DFT results

Task: estimate the r2SCAN, of the electrons alone result for orthorhombic lead hafnium fluoride (PbHfF6) (Cmme).
Answer: refractive index (RI) 1.684 and birefringence Δn 0.019

Task: estimate the a calculation of effective masses (r2SCAN on HSE06's structure, without spin-orbit coupling) result for orthorhombic ordered Ga0.75Al0.25N (Pmm2).
Answer: r2SCAN-calculated average mh* 0.91 mₑ, electron density-of-states effective mass 0.22 mₑ, m*e along the lightest axis 0.22 mₑ, heaviest principal electron mass 0.24 mₑ, vertical energy gap from the conduction band edge to the next band up 1.11 eV and hole density-of-states effective mass 2.28 mₑ

Q: What does r2SCAN+U give for monoclinic lithium cobalt aluminum oxide (LiCoAl2O5) (P2/m)?
A: The ion-clamped dielectric constant is 3.83, the minimum optical vibrational frequency is -198 cm-1 and the highest optical phonon frequency for q → 0 including the nonanalytic term is 1039 cm-1.

Task: estimate the r2SCAN+rVV10 result for rhombohedral SnK2GeSb2 (R3m).
Answer: hole effective mass in the heaviest direction 1.17 mₑ, vertical energy spacing from the valence band edge to the next band below 0.32 eV, minimum energy separation to the next conduction band for states near the CBM 1.18 eV, minimum splitting between the top two valence bands near the VBM 0.14 eV, larger of the average electron and hole effective masses 0.36 mₑ and contrast in directionality between electrons and holes 34.1

Q: What does r2SCAN+U give for trirutile-type Li2MoF6 (P42/mnm)?
A: The calculated bandgap is 1.80 eV.

Task: estimate the r2SCAN meta-GGA result for Ra5Ba (Cmmm).
Answer: average volume per atom 71.5 Å³/atom

Task: estimate the r2SCAN meta-GGA result for K2Se (Pnma).
Answer: total magnetic moment per atom 0.00 μ_B/atom

Task: estimate the r2SCAN, of the electrons alone, at long wavelengths result for triclinic lead magnesium indium oxide (Pb4MgIn2O8) (P-1).
Answer: refractive index (RI) 2.700 and birefringence Δn 0.984